First-principles data

compound, space group, case, functional, Eg (r²SCAN+G₀W₀+SOC) [eV], energy separation between spin-up and spin-down conduction band minima from single-shot GW on r2SCAN with SOC [eV], "energy of the lowest unoccupied d level above the conduction band minimum (G0W0 on r2SCAN, with SOC) [eV]"
cubic Mg3 S4 V1, No. 221, start: r²SCAN, spin-polarised G0W0 from r2SCAN (with PBEsol+U's spin-orbit coupling added), 2.75, 0.00, 0.00
hexagonal FeF3 (ferric fluoride), No. 182, start: r²SCAN, spin-polarised G0W0 from r2SCAN (with PBEsol+U's spin-orbit coupling added), 5.34, 0.00, 0.00